DFT results

LuIn3 (Pm-3m) by DFT-r2SCAN (remark: doubtful) -> density of states within about 0.2 eV of the Fermi level 0.389 states/eV per atom